Q: What does r2SCAN meta-GGA give for Ba3MgGeN4 (Pnna)?
A: The frequency of the strongest IR mode is 454 cm^-1, the highest infrared intensity among the vibrational modes is 2367 km/mol, the total IR intensity is 9398 km/mol and the largest ω_LO among the polar modes is 633 cm^-1.

Task: estimate the r2SCAN+rVV10 and r2SCAN result for elpasolite cesium sodium bismuth chloride.
Answer: frequency of the strongest IR mode 221 cm^-1, highest infrared intensity among the vibrational modes 1294 km/mol, total IR intensity 1693 km/mol and largest ω_LO among the polar modes 274 cm^-1